With r2SCAN+D3(BJ), we obtain for the hafnium tantalum vanadium silicide HfTaVSi6 in P2 an E_form of -0.49 eV/atom.